When the point defect Cd_{Bi} in tetragonal scheelite BiO₄V (sublattice concentration 1/4) is calculated with HSE06, the theoretical widest gap near the Fermi level is 3.018 eV and the theoretical gap between filled and empty levels is 0.000 eV.

When Ag₂K₂Te₄Zr (C222) is calculated with DD-RSH-CAM, the theoretical widest gap near the Fermi level is 2.457 eV and the theoretical gap between filled and empty levels is 2.457 eV.

When the point defect Pb_{In} (site 1 of 4) in Al₂GaIn₄N₇ (Cm) (sublattice concentration 1/8) is calculated with r²SCAN, the theoretical widest gap near the Fermi level is 0.547 eV and the theoretical gap between filled and empty levels is 0.000 eV.

When Sr substituting for Cs in Cs2PdH2 (I4/mmm) (1 in 10) is calculated with HSE06, the theoretical widest gap near the Fermi level is 1.813 eV and the theoretical gap between filled and empty levels is 0.000 eV.